Computed values

Within HSE06 ΔSCF on r2SCAN+rVV10 geometries, a C atom (in C2H5S; bonded to 3 H and C) of the adsorbed product of the step OH* + EtSH → SEt* + H2O on amorphous SiO$_2$ bearing 4.1 OH groups per square nanometer (coverage 0.69 per nm²) (remark: its lab check passed, but had no case like this; one small patch, and a learned potential made the glass; the surface is metastable, as it has a lower form; the product may have lower forms) is found to have a C 1s core ionization energy (relative to the vacuum level of the surface with no adsorbate, calibrated using one experimental peak) of 290.42 eV.